When free holes in SrZn₂O₃ (Immm, #71) is calculated with r²SCAN + spin-orbit coupling, the Seebeck coefficient at 900 K and a carrier concentration of 1e+18 cm⁻³ is 764 uV/K, the Seebeck coefficient at 900 K and a carrier concentration of 1e+19 cm⁻³ is 566 uV/K, the Seebeck coefficient at 900 K and a carrier concentration of 1e+20 cm⁻³ is 368 uV/K and the Seebeck coefficient at 900 K and a carrier concentration of 1e+21 cm⁻³ is 173 uV/K.
We ran r²SCAN + spin-orbit coupling on free holes in CdGeAsP (I2₁2₁2₁, #24) (remark: The undoped crystal's own electrons and holes change the coefficient by 10 μV/K or more up to 10¹⁸ per cm³ at 900 K, and the second set's often at heavier doping and lower temperature too. Those values hang on the gap, and on giving electrons and holes the same relaxation time. r2SCAN usually makes a gap too narrow. HSE06 gives these bands a gap of 1.07 eV) and found that its peak τ-scaled power factor σS²/τ at 300 K under the constraint abs(S) ≥ 100 μV K⁻¹ is 7.4 ×10¹⁰ W/(m K² s) and its peak τ-scaled power factor σS²/τ at 600 K under the constraint abs(S) ≥ 100 μV K⁻¹ is 31 ×10¹⁰ W/(m K² s).